Calculated properties

- bare Ir(111) surface, surface Ir atom (bonded to 9 Ir, and to I of the adsorbate; level with the adsorbate-free surface's top heavy atom; one of 3 alike) beside intact adsorbed HfI4, coverage 0.98 per nm²: PBEsol ΔSCF on r²SCAN+rVV10 geometries (remark: its lab check passed, but had no case like this; partly dissociated, with a bond stretched by over 18%; at best metastable, as a reacted form is lower) core-level Ir 4f7/2 binding energy (from the Fermi level, calibrated to one measured line) 60.42 eV, core-level Ir 4f7/2 binding-energy shift (relative to the substrate's own line) -0.39 eV
- cubic Rh in Fm3̄m, Ni_Rh-V_Rh pair, in the lowest form on its migration path: r2SCAN meta-GGA (remark: the same calculation in PBEsol missed its lab check) lowest principal value of the elastic dipole (positive if it expands the crystal) -13.1 eV, middle principal value of the elastic dipole (positive if it expands the crystal) -13.0 eV, highest principal value of the elastic dipole (positive if it expands the crystal) -11.5 eV
- otherwise H-covered GaN(0001), reaction H2(g) + C2H5* → H* + C2H6(g) (exchange with a surface group; the molecule's H atom bonds to the surface group's C atom, and the rest of the molecule stays on the surface) at a surface Ga atom, H on three top atoms in four, a neighbouring Ga bears H, 1.05 nm² cell: r²SCAN+rVV10 Bader charge of the reacting Ga atom at the transition state 1.60 e, Bader charge of the reacting C atom at the transition state -0.42 e
- gaseous GeCl3(OtBu), name: (tert-butoxy)trichlorogermane: PBE0-D3(BJ)//ωB97X-D3(BJ) (remark: not checked against measurements; the ion is at best metastable) adiabatic ionization energy 9.51 eV
- tetragonal (P42/nmc) ZrO₂ doped with La on 6.25% of the cation sites, with compensating vacancies on 1.56% and uncompensated vacancies on 1.56% of the O sites, stress-free, one quasi-random Zr30La2O62 cell: r²SCAN+rVV10 effective coordination number of La 7.6, mean bond length of La 2.434 Å, effective coordination number of Zr 6.4, mean bond length of Zr 2.150 Å, effective coordination number of O 3.3, mean bond length of O 2.159 Å
- freestanding Hf₀.₅Zr₀.₅O₂ membrane with (010) faces and 6 cation layers, derived from the polar oIII polymorph (Pca2_1), polar axis c, Hf and Zr in alternate planes, with 2 HF taken up on each face per 27 Å² cell: one-shot HSE06 on r²SCAN+rVV10 orbitals and geometries (remark: not checked against measurements; sensitive to the arrangement of H; the k-mesh can miss a band edge) ionisation energy (mean of both faces) 8.75 eV, electron affinity (mean of both faces) 2.89 eV, calculated band gap (counting any surface states) 5.8 eV
- single Cd atom on free-standing graphene with a six-atom vacancy (one ring removed) whose 6 edge atoms are each terminated by one H, at the transition state for passing through: r²SCAN+rVV10 distance from the sheet's mid-plane 0.00 Å, Bader charge of Cd 0.25 e, Hirshfeld moment of Cd 0.00 μB, net spin moment 0 μB, shortest Cd-H distance 2.15 Å, deformation energy of the sheet 1.09 eV
- O-vacancy defect with 2 added H near the interface of amorphous SiO₂ on amorphous InGaZnO₄, model 2, 0.5 Å into the amorphous InGaZnO4 from interface 1: TASK (remark: one site in one model; shallow levels aren't counted; the passivant doesn't stay bonded at the defect; a nearby site is lower; a lower state of another sort isn't counted; includes a wider rearrangement of the stack) stable charge with the Fermi level at the VBM of amorphous InGaZnO4 4 e, stable charge with the Fermi level at the CBM of amorphous InGaZnO4 0.00 e
- H impurity at the bcc Mo Σ9 (221)[11̄0] symmetric tilt GB, 1.12 solute atoms per nm²: RPBE (remark: the same calculation in r2SCAN missed its lab check) segregation energy from its most stable site in bulk Mo (negative if bound) (most stable site) -0.84 eV
- OH-terminated α-cristobalite SiO₂(101) with 4.9 OH nm⁻² as single silanols, reaction O-SiH2I* + NH2 → O-SiHI* + NH3 (hydrogen abstraction by a radical; following O-H* + SiH2I2 → O-SiH2I* + HI; the grafted Si is bonded to one O of the surface), 1.63 nm² cell: r²SCAN+rVV10 (remark: no other adsorption site was searched) zero-point correction to the adsorption energy before reaction 0.09 eV
- amorphous In-Zn oxide (In:Zn = 5:1), In atom (with a share of the trapped electrons; neighbours O at 2.04, 2.06, 2.08 and 2.13 Å; nearest metal In at 3.02 Å; 2.73 Å from the defect) at an O vacancy (charge 0; the missing O was bonded to 3 In and 1 Zn; nearest metals In at 1.8 Å, Zn at 2.4 Å, In at 2.6 Å, In at 2.7 Å and In at 3.0 Å): r2SCAN meta-GGA (remark: a learned potential made the glass; it may ionize in a larger cell) gain of s electrons in the atom's sphere (relative to the same atom without the defect) 0.05
- fifth transition state in the aqueous cleavage of the Si-O bond of SiF3-OGe(OH)3 (a cluster model of SiGe's oxide) by HF, 3 further explicit waters, etchant at 1 mol/L, associative path; at this point: Si-O breaks: B3LYP-D4/C-PCM Si-O distance (bond to the leaving group) 2.699 Å, magnitude of the imaginary frequency 43 cm-1
- hexagonal Be in P6₃/mmc, I3 (T2) fault on the (0001) plane: r2SCAN meta-GGA (remark: rough) expansion normal to the fault 0.05 Å
- InGaZnO₄ (amorphous, quench rate = 270 K/ps), O atom (bonded to 1 In and 3 Zn; to 1 In and 2 Zn without the defect; 2.49 Å from the defect) at interstitial H (charge +1; as a hydroxyl; nearest metals Ga at 2.5 Å, In at 2.7 Å, Zn at 3.0 Å, In at 3.2 Å and Ga at 3.6 Å): LAK on r²SCAN geometries (remark: such values missed their lab check; a learned potential made the glass) quadrupole coupling C_Q of ¹⁷O 3.19 MHz
- a free-standing (100) film of 6 cation layers cut from polar orthorhombic (Pca21) HfO2, polar axis c, in-plane lattice relaxed, with areas as cut, bare: r²SCAN+rVV10 (remark: not checked against measurements; the film left that phase as it relaxed, and what it became depends on the search) effective coordination number in cation layer 1 (counted from the surface, mean of both faces) 5.2, effective coordination number in cation layer 2 (counted from the surface, mean of both faces) 6.3, effective coordination number in cation layer 3 (counted from the surface, mean of both faces) 6.7
- cubic AlP, N_P center, neutral: r²SCAN + T-matrix and Boltzmann transport (remark: this method missed its lab check) threshold defect concentration (lowering the lattice thermal conductivity at 300 K by 10%) 1.6e+19 cm⁻³, threshold defect concentration (lowering the lattice thermal conductivity at 300 K by 50%) 3e+20 cm⁻³